The recoil ejection of Hf from the surface of unterminated amorphous HfO2 (T = 0 K, cell area A = 1.19 nm², outward recoil ⊥ surface, Hf bound to 5 substrate O atoms, height −1.85 Å relative to the topmost atom) was studied in r2SCAN molecular dynamics (remark: not checked against measurements; may be off, as the trajectory didn't conserve energy well; a learned potential made the glass), where its est. post-escape outward K.E. of HfO2 (recoil energy 19.41 eV) equals 0.31 eV.